PBE predicts that Ni<sub>Fe</sub> in BaFeF<sub>4</sub> in Cmc2<sub>1</sub>, orthorhombic (1 in 4) has a unit cell dimension a of 4.284 angstrom, a lattice parameter b of 14.99 angstrom, a c-axis lattice parameter of 5.924 angstrom, an average bond length at the dopant site (6 nearest neighbors) of 2.130 angstrom and a per-atom volume change ΔV/V<sub>0</sub> of -0.436 %.